Simulation summary

Ag2GaAlSe4 [I-4], N on Se's site, in the growth that favours it most by r2SCAN+rVV10 with HSE06 band edges (remark: further charges may be stable) => ΔH_f (E_F = E_VBM + E_g/2) 2.44 eV
AgAlO2 [Pna21], Mg on Al's site, in equilibrium with the phases into which the crystal would decompose by r2SCAN with HSE06 band edges (remark: further charges may be stable) => E_f(q = 0, E_F = E_VBM) 1.48 eV, E_f(q = -1, E_F = E_VBM) 2.78 eV
(001)-oriented Sr5In3 surface [I4/mcm], half a plane of In termination above 2 Sr by r2SCAN meta-GGA => specific surface energy 0.48 J m⁻²
HfS3 [Cmcm], F on S's site, site 4c at 0 0.72 0.25 by r2SCAN+rVV10 with HSE06 band edges => charge-state transition level (-/+) referenced to the VBM 1.24 eV, charge-state transition level (-/+) under the CBM 0.56 eV